Simulation summary

## strontium manganese neptunium selenide (Sr<sub>2</sub>MnNpSe<sub>5</sub>) (#36)
r²SCAN+rVV10 results
abs(m<sub>spin</sub>) on Mn (SOC): 4.15 μB
abs(m<sub>spin</sub>) on Np (SOC): 2.99 μB
total spin magnetic moment with spin-orbit coupling: 7.87 μB per formula unit

## tin vanadium fluoride (SnVF<sub>4</sub>) (#65)
r²SCAN+U results
abs(m<sub>spin</sub>) on V (SOC): 2.26 μB
total spin magnetic moment with spin-orbit coupling: 3.00 μB per formula unit

## rubidium manganese protactinium sulfide (RbMnPaS<sub>3</sub>) (#63)
r²SCAN+rVV10 results
abs(m<sub>spin</sub>) on Mn (SOC): 3.60 μB
abs(m<sub>spin</sub>) on Pa (SOC): 0.77 μB
total spin magnetic moment with spin-orbit coupling: 3.06 μB per formula unit

## potassium palladium iridium oxide (KPdIrO<sub>6</sub>) (#149)
DFT-r2SCAN results
abs(m<sub>spin</sub>) on Ir (SOC): 0.59 μB
total spin magnetic moment with spin-orbit coupling: 1.80 μB per formula unit

## sodium indium protactinium telluride (NaIn<sub>2</sub>PaTe<sub>4</sub>) (#10)
r²SCAN+rVV10 results
abs(m<sub>spin</sub>) on Pa (SOC): 0.70 μB

## thallium plutonium bromide (TlPu<sub>3</sub>Br<sub>8</sub>) (#166)
r²SCAN+rVV10 results
abs(m<sub>spin</sub>) on Pu (SOC): 5.12 μB
total spin magnetic moment with spin-orbit coupling: 16.58 μB per formula unit

## PuCoGeH2 (Cmcm)
DFT-r2SCAN results
abs(m<sub>spin</sub>) on Pu (SOC): 4.02 μB
abs(m<sub>spin</sub>) on Co (SOC): 0.94 μB
total spin magnetic moment with spin-orbit coupling: 5.77 μB per formula unit

## Tl3Y2NpS6 (C2/m)
r²SCAN+rVV10 results
abs(m<sub>spin</sub>) on Np (SOC): 3.44 μB

## LiCaNp2O8 (C2/m)
DFT-r2SCAN results
abs(m<sub>spin</sub>) on Np (SOC): 0.38 μB
total spin magnetic moment with spin-orbit coupling: 0.85 μB per formula unit

## tetragonal Ce4US5 (I4/m)
DFT-r2SCAN results
abs(m<sub>spin</sub>) on Ce (SOC): 0.97 μB
abs(m<sub>spin</sub>) on U (SOC): 2.35 μB

## La-Ga-Bi compound La<sub>6</sub>Ga<sub>2</sub>Bi (#71)
DFT-r2SCAN results
abs(m<sub>spin</sub>) on La (SOC): 0.21 μB
total spin magnetic moment with spin-orbit coupling: 3.00 μB per formula unit

## lanthanum actinium iodide (LaAcI<sub>5</sub>) (#11)
r²SCAN+rVV10 results
abs(m<sub>spin</sub>) on La (SOC): 0.20 μB

## Co2Pt4CuAu (P4mm)
DFT-r2SCAN results
abs(m<sub>spin</sub>) on Co (SOC): 2.21 μB
total spin magnetic moment with spin-orbit coupling: 5.14 μB per formula unit

## Sc-Hf-Zn compound Sc<sub>2</sub>HfZn<sub>3</sub> (#164)
DFT-r2SCAN results
abs(m<sub>spin</sub>) on Hf (SOC): 0.19 μB

## iron indium telluride (FeIn<sub>2</sub>Te<sub>4</sub>) (#82)
r²SCAN+rVV10 results
abs(m<sub>spin</sub>) on Fe (SOC): 3.33 μB

## V-Ir-Al compound VIrAl<sub>2</sub> (#225)
DFT-r2SCAN results
abs(m<sub>spin</sub>) on V (SOC): 2.26 μB
total spin magnetic moment with spin-orbit coupling: 2.82 μB per formula unit